Simulation summary

formula, symmetry, case, method, remark, result
zinc telluride, "F-43m, #216", "chlorine on the tellurium sublattice at the Zn-core 30° Shockley partial dislocation, Burgers vector 1/6⟨112⟩, line along ⟨110⟩, glide plane (111), core structure: glide set, unreconstructed, one defect per 17.3 Å of line", DFT-r2SCAN, "not checked against measurements; includes the potential of a charged line, which depends on the cell", core-site defect level (+1/-1) above bulk E_v 0.62 eV
a-InGaZnO (In:Ga:Zn = 10:1:1), -, "O atom (bonded to 3 In and 1 Ga; 3.79 Å from the defect) at an O vacancy with one H 3.1 Å away (charge -1; as H on metal; the missing O was bonded to 4 In; the metals nearest to the vacant site are In at 1.7 Å, In at 1.9 Å, In at 2.2 Å, In at 3.1 Å and In at 3.7 Å)", DFT-r2SCAN, "such values missed their lab check; a learned potential made the glass; it may ionize in a larger cell; metals trap two of the electrons, and in HSE06 such forms are almost never as stable as charge +1", ¹⁷O QCC (C_Q) -2.02 MHz; quadrupolar asymmetry 0.85
bare monoclinic ZrO2(-111), -, "N atom (in C12H29N3Ta; bonded to 2 C and Ta; one of 2 alike) of reacted Ta(NtBu)(NEt2)3 (split into C12H29N3Ta (on O and Zr) and C4H10N (on Zr)), coverage 0.56 per nm²", PBEsol ΔSCF on r2SCAN+rVV10 geometries, "its lab check passed, but had no case like this; other products may be lower", "E_B(N 1s) (adsorbate-free surface E_vac = 0, calibrated to one experimental line) 403.60 eV"
gas-phase protolysis Rh(C2H4)2Cp + CH3C(O)OH → Rh(CH3C(O)O)(C2H4)2 + CpH, -, -, transition-state theory with Eckart tunneling on ωB97M-V//ωB97X-D3(BJ), "this method missed its lab check on rates; part of the path wasn't followed, so the barrier may be higher", log10 of the high-pressure-limit rate constant (cm³ molecule⁻¹ s⁻¹) at 100 °C -31.1; log10 of the high-pressure-limit rate constant (cm³ molecule⁻¹ s⁻¹) at 200 °C -27.9; log10 of the high-pressure-limit rate constant (cm³ molecule⁻¹ s⁻¹) at 300 °C -25.8; log10 of the high-pressure-limit rate constant (cm³ molecule⁻¹ s⁻¹) at 400 °C -24.3
pseudomorphic Si0.5Ge0.5/Si(001), -, Ge atom (bonded to 2 Ge at 2.45 to 2.46 Å and 1 Si at 2.52 Å; 2.1 Å from the defect's centre; 6.3 Å into the Si0.5Ge0.5 from the interface) at a Ge vacancy (charge 0; 7.8 Å into the Si0.5Ge0.5 from the interface) in a stack, PBEsol ΔSCF on HSE06 geometries, atoms' shifts narrowly missed their lab check; one small model of the interface, "XPS binding-energy shift of Ge 2p from the same atom's defect-free value -0.20 eV; Ge 2p ΔBE, initial-state part (with defect minus without, same atom) 0.06 eV; final-state relaxation contribution to the Ge 2p BE shift vs. the same atom with no defect -0.26 eV"
clean Rh(111), -, "reaction Cl* + AlMe2* → AlMe2Cl (ligand's removal by a reducing agent's fragment; following AlMe2Cl → AlMe2* + Cl*; the grafted Al is bonded to three Rh of the surface), periodic surface cell, 0.99 nm²", transition-state theory on RPBE//r2SCAN+rVV10, not checked against measurements; its electronic state is in doubt; r2SCAN+rVV10's magnetism here may be an artefact; the products lie above the transition state, log10 of the rate constant in s⁻¹ at 100 °C 9.7; log10 of the rate constant in s⁻¹ at 200 °C 10.2; log10 of the rate constant in s⁻¹ at 300 °C 10.6; log10 of the rate constant in s⁻¹ at 400 °C 10.9
amorphous gallium-zinc oxide (1:2 Ga:Zn), -, "Ga atom (bonded to 4 O; 3.32 Å from the defect) at an O vacancy holding one H (charge +1; as H on metal; the missing O was bonded to 1 Ga and 2 Zn; nearest metals Ga at 1.7 Å, Zn at 1.9 Å, Zn at 3.3 Å, Zn at 3.3 Å and Ga at 3.3 Å)", DFT-r2SCAN, "not checked against measurements; a learned potential made the glass; without the cell's charged background, about 0.2 eV higher per unit of positive charge; with the core hole its sign may differ", "initial-state Ga 1s core-level binding energy shift relative to the Ga average in the defect-free film 0.44 eV; ΔE_B(Ga 1s, initial state) with respect to the same site in the defect-free cell -0.03 eV"
F-terminated β-Ga2O3(010) (11.6 F/nm²), -, "reaction Ga* + 3 F* + en(g) → Ga vacancy + GaF3(en)(g) (en = ethylenediamine) at a top Ga atom (originally bonded to 3 F and 2 O), 1.37 nm^2 surface supercell", RPBE//r2SCAN+rVV10, "not checked against measurements; the surface is metastable, as it has a lower form", ΔE_overall per atom removed 0.78 eV
CH3C(CH)NH2 adsorbed on Co/Si-terminated CoSi2(110), -, -, rev-vdW-DF2, this method missed its lab check, "ΔE_f (vs. CH4(g), NH3(g), H2(g)) 1.97 eV"
N2* on dmbd-precovered Ru(0001) (1.3 dmbd/nm²), -, "1.59 nm² cell, dmbd: 2,3-dimethylbutadiene", r2SCAN+rVV10//rev-vdW-DF2, the same calculation in rev-vdW-DF2 missed its lab check on clean surfaces, E_ad (negative = bound) -0.89 eV
diamond cubic elemental silicon, "Fd-3m, #227", "nickel at a substitutional site, charge state -1, 1 unpaired electron, free-carrier scattering neglected, defect concentration 1 × 10²⁰ cm⁻³", HSE06 (partly with r2SCAN force constants) + T-matrix and Boltzmann transport, "the same calculation in r2SCAN missed its lab check on dopants that give free carriers; leaves out scattering by the defect's spin or reorientation; rough, as its electronic state depends on the k-points", mean phonon-defect scattering rate τ⁻¹ at 1 THz from the force-constant perturbation V_K alone 32 ns⁻¹; mean phonon-defect scattering rate τ⁻¹ at 1.5 THz from the force-constant perturbation V_K alone 620 ns⁻¹; mean phonon-defect scattering rate τ⁻¹ at 2 THz from the force-constant perturbation V_K alone 120 ns⁻¹; mean phonon-defect scattering rate τ⁻¹ at 3 THz from the force-constant perturbation V_K alone 240 ns⁻¹; mean phonon-defect scattering rate τ⁻¹ at 4 THz from the force-constant perturbation V_K alone 150 ns⁻¹; mean phonon-defect scattering rate τ⁻¹ at 6 THz from the force-constant perturbation V_K alone 110 ns⁻¹
LiF, Fm-3m, "in shear on (110) along [1-10], other stresses relaxed", DFT-r2SCAN, past the first instability in r2SCAN; on a coarse k-mesh that may miss the band edges, band-gap energy at the highest point of the r2SCAN stress–strain curve 9.16 eV
reaction of SiH2Cl2 with CH3C(O)OH to form SiH2ClOC(CH3)(O) and HCl in the gas phase, -, -, transition-state theory with Eckart tunneling on PBE0-D3(BJ)//ωB97X-D3(BJ), the same calculation in ωB97M-V missed its lab check on rates, log10 of the high-pressure-limit rate constant (cm³ molecule⁻¹ s⁻¹) at 100 °C -21.5; log10 of the high-pressure-limit rate constant (cm³ molecule⁻¹ s⁻¹) at 200 °C -20.2; log10 of the high-pressure-limit rate constant (cm³ molecule⁻¹ s⁻¹) at 300 °C -19.2; log10 of the high-pressure-limit rate constant (cm³ molecule⁻¹ s⁻¹) at 400 °C -18.6
wurtzite GaN, P63mc, "Cd on Ga's site next to Mn on Ga's site, charge -1, spin 2, about Cs symmetry, nucleus: Ga with 4 N at 1.90 to 1.96 Å, 3.2 Å from the atom with the most spin, mean of 2 alike", DD-PBE0 on HSE06 geometries, -, C_Q(⁶⁹Ga) -9.62 MHz; spin density integrated over the atom's Voronoi cell 0.013 electrons
amorphous indium-zinc oxide (1:5 In:Zn), -, "Zn atom (bonded to 4 O; 3.92 Å from the defect) at interstitial H (charge -1; as H on metal; nearest metals Zn at 1.7 Å, Zn at 1.8 Å, Zn at 2.2 Å, Zn at 2.7 Å and Zn at 2.7 Å)", LAK on r2SCAN geometries, such values missed their lab check; a learned potential made the glass; usually not the lowest form at this charge, ⁶⁷Zn C_Q 35.2 MHz
niobium metal, "Im-3m, #229", "(110)[001] shear loading, all other σ_ij = 0", DFT-r2SCAN, not checked against measurements; approximate; only a few wavevectors were tested, true stress at the onset of the first instability (soft phonon mode) 15.0 GPa; critical engineering shear strain γ_c for the first lattice instability 33.4 %
the gas-phase ligand exchange YCl3 + SiH2I2 → YCl2I + SiH2ClI, -, -, PBE0-D3(BJ)//ωB97X-D3(BJ), not checked against measurements, "ΔH‡ (298 K, singlet path, vs. separated reactants) 1.6 kJ/mol"
•Ga≡N3 defect near the interface of SiO2 on polar-face Al0.25Ga0.75N, -, "0.6 Å into the Al0.25Ga0.75N from interface 1, the metal face, (0001), of Al0.25Ga0.75N against SiO2, total charge 0, reaction: Ga• + H2O → Ga-OH + H", DFT-HSE06, "one path at one site in one model; the released atom ends up bonded, not free; the end is hardly a minimum; the products have a lower arrangement; not checked against measurements", formation energy of the final state from the neutral dangling bond and gas-phase H2O -0.24 eV
gaseous WS, -, name: tungsten monosulfide, binary-encounter-Bethe (BEB) theory on G0W0 levels//ωB97X-D3(BJ), not checked against measurements; a ground state's spin is unsure, total electron ionization (EI) cross-section maximum 11.1 Å²; electron impact energy at maximum σ_ion 55 eV
otherwise H-covered 3C-SiC(001)-2×1, -, "reaction SiCl3CH3(g) → SiCl2CH3* + Cl* (dissociative adsorption) at the two atoms of one dimer (bare Si and bare Si), 1.52 nm² cell", r2SCAN+rVV10, -, "d(Si-Si) of the new bond, product 2.42 Å; Cl-Si internuclear distance across the new bond in the optimized product structure 2.06 Å"
2H-aluminium nitride, -, "sodium-for-aluminum substitution, charge +2, spin 1, about C3v symmetry, nucleus: N with 3 Al at 1.91 Å and 1 Na at 2.28 Å, 3.58 Å from the atom with the most spin", DD-PBE0 on HSE06 geometries, the ground state is unsure; may be spin-contaminated, isotropic ¹⁴N hfcc -9.04 MHz; dipolar hyperfine coupling T of ¹⁴N (A∥ = A_iso + 2T) -17.1 MHz; ¹⁴N nuclear quadrupole coupling constant 5.69 MHz; spin density integrated over the atom's Voronoi cell -0.729 electrons
TiTaN2, "I41/amd, #141", "gallium diffusion via vacancies, ordered alloy, substitutional on the N site, paired with a N vacancy", DFT-r2SCAN, this method missed its lab check, Q at fixed vacancy concentration 2.39 eV
amorphous HfO2 with 6.7 OH per nm², -, "surface O atom (bonded to 3 Hf, and to S of the adsorbate; 2.5 Å below the adsorbate-free surface's top heavy atom) beside intact adsorbed SO2, coverage 0.84 per nm²", PBEsol ΔSCF on r2SCAN+rVV10 geometries, "its lab check passed, but had no case like this; one small patch, and a learned potential made the glass", "E_B(O 1s) (adsorbate-free surface E_vac = 0, calibrated to one experimental line) 535.88 eV; O 1s relative binding energy (substrate line set to zero) 1.37 eV"
O (one atom) on suspended Stone-Wales-defective graphene, -, saddle-point configuration for penetration, r2SCAN+rVV10, bonds of the sheet break open, "highest harmonic vibrational frequency of the guest (sheet fixed) 1276 1/cm; frozen-sheet ν̃_harm of the 2nd highest guest mode 702 1/cm; 3rd largest harmonic wavenumber of the guest, substrate held fixed, imaginary frequencies negative -183 1/cm"
rutile stannic oxide, -, "nickel-for-tin substitution, charge -1, spin 3/2, about D2h symmetry, nucleus: Sn with 6 O at 2.06 to 2.07 Å, 5.74 Å from the atom with the most spin, mean of 8 alike", DFT-HSE06, the ground state is unsure, spin density integrated over the atom's Voronoi cell 0.000 electrons
defect complex of C_O and H near the interface of amorphous SiO2 on amorphous InGaZnO4, -, at a depth of 1.2 Å in amorphous SiO2 from interface 1, DFT-HSE06, one site in one model; includes a wider rearrangement of the stack; an unsure charge correction; its depth differs with its charge; the passivant doesn't stay bonded at the defect; not checked against measurements, "energy released on binding a free H atom, with the Fermi level at the valence-band maximum of amorphous InGaZnO4 4.67 eV"
zinc-blende gallium(III) antimonide, "F-43m, #216", "tellurium–beryllium defect pair (Te_Sb–Be_Ga), charge 0, C3v symmetry, local vibrational mode: the highest of 2, 2-fold degenerate", DFT-r2SCAN, -, mode kinetic energy fraction on the defect Be 0.96
gas-phase dissociative ionization e⁻ + YCl2(NMe2) → YCl(NMe2)⁺ + Cl + 2 e⁻, -, -, PBE0-D3(BJ)//ωB97X-D3(BJ), not checked against measurements, thermochemical onset at 0 K 11.06 eV
diamond-cubic Ge, Fd-3m, "vacancy of Ge next to interstitial F, at the measured lattice, charge -1, spin 1, about Cs symmetry, nucleus: Ge with 4 Ge at 2.45 to 2.53 Å, 4.39 Å from the atom with the most spin, mean of 2 alike", DFT-HSE06, the ground state is unsure; probably depends on the cell's size; the isotropic part lacks core polarization, ⁷³Ge Fermi contact hyperfine interaction -16.0 MHz; ⁷³Ge anisotropic hf coupling A_aniso (A∥ = A_iso + 2A_aniso) -1.23 MHz
fragmentation SiI2OCH3(a) → CH3O(a) + SiI2(a) on (210)-oriented HfSi with silicon termination (axis convention b < c < a), -, -, RPBE//rev-vdW-DF2, -, "E_TS − E_IS, with the adsorbed reactant as initial state 0.56 eV"
O vacancy near the interface of amorphous Al2O3 on monolayer WSe2, -, "a-Al2O3 side, 4.9 Å from interface 2, site with 3 Al nearest neighbors", TASK, one site in one model; shallow levels aren't counted; a lower structure may be missing, ground-state charge for an electron chemical potential at the VBM of monolayer WSe2 2 e; stable charge state with the Fermi level at the conduction band minimum of monolayer WSe2 0.00 e
ordered Hf0.5Zr0.5O2, "Pc, #7", "silver-for-hafnium substitution, polar orthorhombic phase, Hf and Zr in alternate (001) planes, charge +1, spin 1, about C1 symmetry, nucleus: O with 2 Hf at 2.09 to 2.13 Å, 1 O at 2.19 Å and 1 Zr at 2.20 Å, 6.3 Å from the atom with the most spin", r2SCAN on HSE06 geometries, "a lower, rearranged state exists; in a test radical the isotropic part was over 25% off the all-electron value", isotropic hyperfine interaction with the oxygen-17 nucleus -34.0 MHz; anisotropic ¹⁷O hyperfine coupling constant b (A∥ = a + 2b) -28.0 MHz